DFT results

We ran r²SCAN on an O atom (neighbours Zn at 1.90 Å (which has 4 O), Zn at 1.91 Å (4 O), In at 2.00 Å (4 O); 3.73 Å from the defect) at an O vacancy (charge +2; the missing O was bonded to 1 Ga and 2 Zn; nearest metals Ga at 1.8 Å, Zn at 2.6 Å, Zn at 3.0 Å, Zn at 3.3 Å and Zn at 3.5 Å) in amorphous indium gallium zinc oxide with an atomic ratio of In:Ga:Zn = 1:3:6 (remark: not checked against measurements; a learned potential made the glass; includes a lasting rearrangement of the glass; without the cell's charged background, about 0.2 eV higher per unit of positive charge; with the core hole its sign may differ) and found that its initial-state ΔBE(O 1s) vs. the O mean in the defect-free film is -0.53 eV and its O 1s binding energy shift without final-state effects, relative to the same atom in the absence of the defect is -1.24 eV.
When an O atom (of a hydroxyl; neighbours Ga at 1.88 Å (which has 4 O), Ga at 1.96 Å (6 O); H at 1.002 Å; 1.0 Å from the defect) at interstitial H (charge -1; as a hydroxyl; nearest metals Ga at 2.4 Å, Ga at 2.4 Å, Ga at 2.6 Å, In at 2.9 Å and In at 3.1 Å) in amorphous In-Ga oxide (In:Ga = 1:1) is calculated with r²SCAN (remark: not checked against measurements; a learned potential made the glass; it may ionize in a larger cell; metals trap two of the electrons, and in HSE06 such forms are almost never as stable as charge +1; includes a lasting rearrangement of the glass; without the cell's charged background, about 0.2 eV higher per unit of positive charge; with the core hole its sign may differ), the initial-state ΔBE(O 1s) vs. the O mean in the defect-free film is 0.33 eV and the O 1s binding energy shift without final-state effects, relative to the same atom in the absence of the defect is 0.65 eV.